Calculated properties

K2NbRuO6 (Fm-3m) | PBEsol | volume: 12 Å³ per atom
La4RuCu (Cmmm), on the lattice of La4RuIr | HSE06 | density of states within about 0.2 eV of the Fermi level: 1.154 states/eV per atom